Simulation summary

Formula & Symmetry & System & Functional & Result \\
\hline
InSbS3 & Pnma & 121Sb Mössbauer spectrum & r²SCAN+rVV10 & isomer shift (IS) at the Sb site relative to InSb -5.91 mm/s; Mössbauer quadrupole coupling of antimony 9.10 mm/s; principal EFG component V_zz at the Sb site -20.7 ×10²¹ V/m²; Sb quadrupolar asymmetry parameter η_Q 0.19 \\
monoclinic Cu3GeCl2F6 & C2/m & - & r²SCAN+U & average net Bader charge per Cu atom 0.93 e; average net Bader charge per Ge atom 2.79 e; average net Bader charge per Cl atom -0.53 e; average net Bader charge per F atom -0.75 e \\